Q: What does LDA give for polar Pca2₁ ZrO2 with cation-site fractions of 3.12% Sr and 6.25% Ta (mechanically free, single Zr29Ta2SrO64 SQS, monodomain, long axis as 1, polarization as 3, sign of P taken from the fluorite reference) (remark: not checked against measurements)?
A: The piezoelectric tensor component d33 is -3.6 pm/V, the piezoelectric tensor component d31 is -1.1 pm/V, the piezoelectric tensor component d32 is -2.7 pm/V, the piezoelectric tensor component d15 is -1.7 pm/V, the piezoelectric tensor component d24 is 9.6 pm/V and the d33,f with in-plane substrate clamping, along c is -4.97 pm/V.

Task: estimate the r²SCAN+rVV10//rev-vdW-DF2 result for the (101) surface of Pt2Si (space group I4/mmm) (outer planes as cut: Si/Pt/Pt/Si at depths of 0.0/0.8/2.5/3.3 Å, axes: 4.0 × 4.0 × 6.0 Å) (remark: not checked against measurements).
Answer: work function Φ 4.9 eV
In experiments on Pt2Si (I4/mmm), the work function is 5.6 eV (approximate mid-value of reported values).

Q: What does r²SCAN+rVV10 give for w-AlN:Gd with Gd at 16.7% of cation sites ((0001) epitaxial film, +1% biaxial strain, alloy modeled by one Al40Gd8N48 SQS)?
A: The mean q_B(Al) is 2.49 e, the mean q_B(Gd) is 1.88 e and the mean q_B(N) is -2.38 e.

Task: estimate the r²SCAN+rVV10 result for a shorted capacitor of polar (Pca21) Hf0.5Zr0.5O2 (001) between W(110) electrodes (8 cation planes thick, ordered alloy, bcc W strained to fit the film, abrupt single-domain model, polarization counted from cubic fluorite, with 1/2 F added for each outermost cation at its top interface, polarized toward the top interface) (remark: the same calculation in HSE06 missed its lab check).
Answer: electron SBH at the interface on the tail side of the polarization vector 1.71 eV, n-type SBH (polarization into the interface) 1.97 eV, hole SBH at the interface on the tail side of the polarization vector 2.92 eV and hole injection barrier at the electrode to which the polarization points 2.66 eV

Q: What does harmonic transition-state theory on rev-vdW-DF2 give for the reaction SiI3CH3* → SiI2CH3* + I* on Si-terminated tetragonal MoSi2(112) (remark: this method missed its lab check on barriers)?
A: The log10(k_f/s⁻¹) at 200 °C is 10.2, the log10(k_f/s⁻¹) at 300 °C is 10.7, the log10(k_f/s⁻¹) at 400 °C is 11.1, the log10 of the backward rate constant in site⁻¹ s⁻¹ at 300 °C and unit coverages is -2.3 and the log10 of the reaction probability per gas-surface collision at 300 °C is -0.4.

Task: estimate the rev-vdW-DF2 result for N2H4 on Hf/N-terminated HfN(100) (remark: this method missed its lab check; the program warned about an electronic state).
Answer: adsorption energy (negative values indicate binding) -1.44 eV and energy of formation from NH3(g) and H2(g) 0.45 eV

Task: estimate the r²SCAN on HSE06 geometries result for C_i in α-aluminium oxide (charge +1, spin 1/2, about C1 symmetry, nucleus: Al with 6 O at 1.84 to 2.03 Å, 2.5 Å from the atom with the most spin) (remark: this charge is never the stable one).
Answer: ²⁷Al nuclear quadrupole coupling constant (NQCC) 3.23 MHz and local spin population from Voronoi analysis 0.005 electrons

Task: estimate the PBEsol result for a vacancy of Au in Au (space group Fm-3m) (remark: this method missed its lab check).
Answer: triply degenerate eigenvalue of the elastic dipole tensor (> 0 for dilatation of the crystal) -7.3 eV

Q: What does RPBE//rev-vdW-DF2 give for C adatom layer on the Al-terminated (001) face of the θ phase, CuAl2 (surface cell area 1.46 nm²) (remark: not checked against measurements; the surface itself rearranges)?
A: The average formation energy per adsorbate at a coverage of 8.2 nm⁻², relative to gas-phase CH4 and H2 is 2.19 eV and the average formation energy per adsorbate at a coverage of 10.9 nm⁻², relative to gas-phase CH4 and H2 is 2.29 eV.

Task: estimate the HSE06 on r²SCAN geometries result for an O atom (neighbours Ga at 1.87 Å (which has 3 O), Ga at 1.88 Å (5 O), Zn at 2.26 Å (5 O), Zn at 2.37 Å (5 O); 2.94 Å from the defect) at an O vacancy holding one H (charge 0; as H on metal; the missing O was bonded to 1 In and 2 Ga; nearest metals Ga at 1.6 Å, Ga at 1.9 Å, In at 2.5 Å, Zn at 3.3 Å and In at 3.5 Å) in amorphous 1:3:2 indium-gallium-zinc oxide (remark: not checked against measurements; a learned potential made the glass; it may ionize in a larger cell; this form is never the stable one in HSE06).
Answer: A_iso(¹⁷O) -75.4 MHz, smallest-magnitude principal value of the ¹⁷O hyperfine tensor -67.8 MHz, principal ¹⁷O hyperfine coupling constant of intermediate magnitude -68.4 MHz and largest-magnitude principal value of the ¹⁷O hyperfine tensor -90.0 MHz

Q: What does PBEsol + transition-state theory with r²SCAN vibrations give for interstitial Al in IrAl (space group Pm-3m) (remark: the same calculation in r2SCAN missed its lab check on diffusion in compounds; a lower path may exist)?
A: The log10(D_defect / cm² s⁻¹) at 300 °C is -5.5.

Q: What does PBEsol ΔSCF on r²SCAN geometries give for C on S's site next to interstitial H in 2H-WS2 (space group P63/mmc) (2H polytype, at the measured lattice, charge -1, atom: W with 1 C at 2.11 Å and 5 S at 2.40 to 2.41 Å, 2.1 Å from the defect) (remark: such values missed their lab check, which had only other elements)?
A: The W 4f XPS chemical shift relative to the defect-free host is -0.69 eV.

Task: estimate the ωB97X-D3(BJ) result for gaseous ZrCl4(NMe3)⁺ (doublet, in loosely held pieces, cation of: tetrachloro(trimethylamine)zirconium).
Answer: ZPVE 3.419 eV

Task: estimate the r2SCAN result for the recoil ejection of F from the surface of clean Cu(111) + 4.6 F/nm² (0.66 nm² slab at 0 K, outermost F launched along the outward normal, 3 bonds to substrate Cu).
Answer: mean length of its F-Cu bonds to the surface (before the kick) 2.07 Å, pre-recoil Bader charge Q_B of the F that receives the kick -0.71 e and average QTAIM charge of the Cu atoms directly bonded to it before the impulse 0.20 e

Task: estimate the optB88-vdW//r²SCAN+rVV10 result for HfCl4 adsorbed on a full inhibitor layer of benzotriazole (bound by benzotriazole + OH* → C6H4N3* + H2O; 2.1 per nm²) on amorphous SiO2 with 4.1 OH/nm² (1.45 nm² supercell) (remark: not checked against measurements; one patch of a glass that a learned potential made; the slab has a lower form).
Answer: molecular adsorption energy (negative if bound) -1.17 eV

Task: estimate the r²SCAN+rVV10 result for a single Co adatom on one layer of pseudomorphic W on Ta(110) (remark: this method missed its lab check on metal adatoms; the added element's arrangement is assumed).
Answer: adatom binding energy relative to the free atom (negative = bound) -4.432 eV